Calculated properties

Calculations on CoMgPt₂ in #12 with HSE06 yield a computed E_gap of 0.00 eV.
Calculations on CsKNaSb in #164 with DD-r2SCANH yield a computed E_gap of 1.42 eV.